First-principles data

BaAg2AuZn [I4mm]; r2SCAN meta-GGA; volume: 23.5 Å³/atom